| formula | space group | case | functional | crystallographic density Dx [g/cm³] | mean nearest-neighbour distance [Å] | unit cell dimension a [Å] | cell parameter along the b axis [Å] | lattice constant c [Å] | avg. distance from Se to its 6 NNs [Å] |
|---|---|---|---|---|---|---|---|---|---|
| CaCe3Se2S2 | Cmmm | (1,1) superlattice | PBEsol | 5.964 | 2.850 | 8.173 | 11.45 | 4.059 | 2.875 |